PBEsol ΔSCF on r2SCAN+rVV10 geometries run on ZrO₂(-111) (monoclinic, clean surface), I atom (in H2ISi; bonded to Si, and to Zr of the surface) of reacted SiH2I2 (split into H2ISi (on O and Zr) and I (on Zr)), surface concentration Γ = 0.75 nm⁻² (remark: not checked against measurements; other products may be lower) finished: ΔBE(I 3d5/2) vs. I bonded to Si in SiH₂I₂(g) = -1.15 eV
HSE06 (partly with r2SCAN force constants) + T-matrix and Boltzmann transport run on zinc-blende InP in F-43m, Li on the In site, net charge -2 per defect, number density 1 x 10^20/cm^3, scattering by free charge carriers excluded (remark: the same calculation in r2SCAN missed its lab check on dopants that give free carriers; the defect's scattering is probably a little low; the change in the bonds probably reaches beyond the atoms calculated) finished: ⟨τph-def⁻¹⟩ at 0.5 THz (IFC perturbation only) = 0.059 ns⁻¹, ⟨τph-def⁻¹⟩ at 1 THz (IFC perturbation only) = 1.5 ns⁻¹, ⟨τph-def⁻¹⟩ at 1.5 THz (IFC perturbation only) = 22 ns⁻¹, ⟨τph-def⁻¹⟩ at 2 THz (IFC perturbation only) = 54 ns⁻¹, ⟨τph-def⁻¹⟩ at 3 THz (IFC perturbation only) = 51 ns⁻¹